[r²SCAN+U shifted to the HSE06 gap] Mg2CrNb2O8 [C2/c]: computed onset energy in excess of the band gap E_g = 0.05 eV, direct optical absorption onset E_onset at 10 μm⁻¹ = 2.16 eV, direct absorption coefficient at 589 nm = 4.6 per μm, photovoltaic efficiency limit of a 0.5 μm film from direct optical transitions = 25.6 %
[r²SCAN shifted to the HSE06 gap] Sr2ZnO3 [Immm, orthorhombic]: computed onset energy in excess of the band gap E_g = 1.14 eV, direct optical absorption onset E_onset at 10 μm⁻¹ = 4.19 eV, direct absorption coefficient at 589 nm = 0.00 per μm, photovoltaic efficiency limit of a 0.5 μm film from direct optical transitions = 4.0 %
[r²SCAN shifted to the HSE06 gap] K3RhO4 [P-1, triclinic]: computed onset energy in excess of the band gap E_g = 0.08 eV, direct optical absorption onset E_onset at 10 μm⁻¹ = 2.61 eV, direct absorption coefficient at 589 nm = 0.00 per μm, photovoltaic efficiency limit of a 0.5 μm film from direct optical transitions = 12.5 %
[r²SCAN+U shifted to the HSE06 gap] Ag2FeNpO6 [C2/m]: computed onset energy in excess of the band gap E_g = 0.17 eV, direct optical absorption onset E_onset at 10 μm⁻¹ = 2.45 eV, direct absorption coefficient at 589 nm = 0.49 per μm, photovoltaic efficiency limit of a 0.5 μm film from direct optical transitions = 18.5 %